First-principles data

K₂CaSnO₄(100) (space group I4̄, no. 82) was studied in DFT (r2SCAN), where its H₂ adsorption energy ΔE_ads in the molecular state from r2SCAN equals -0.14 eV. Within DFT (r2SCAN), spinel MnCr₂O₄(100) is found to have a H₂ adsorption energy ΔE_ads in the molecular state from r2SCAN of -0.17 eV.